Simulation summary

With DFT-LDA, we obtain for La2GaAlS6 [C2/m] an average volume per atom of 20.0 Å3/atom.
With MACE-MPA-0 (machine-learned potential), we obtain for HgSTe4 [Pmmn] an average volume per atom of 31.6 Å3/atom.
Calculations on In4N3Sb [P3m1] (at 2 GPa) with DFT-LDA yield an average volume per atom of 18.4 Å3/atom.
Calculations on trigonal Ga$_4$Se$_3$Te [P3m1, trigonal] (+0.8% biaxial strain parallel to (0001)) with PBE+D3(BJ) yield an average volume per atom of 26.0 Å3/atom.
Calculations on orthorhombic C$_3$Ge$_2$Pb$_5$ [Imm2, orthorhombic] with DFT (PBE) yield an average volume per atom of 24.2 Å3/atom.
With PBE+U, we obtain for orthorhombic AgCsMnO$_3$ [Cmcm, orthorhombic] an average volume per atom of 16.2 Å3/atom.
Calculations on RhPd2Ni [Pmm2] with DFT (PBEsol) yield an average volume per atom of 13.4 Å3/atom.
Calculations on rhombohedral AsGaSe$_2$Te [R3m, rhombohedral] with rev-vdW-DF2 yield an average volume per atom of 24.8 Å3/atom.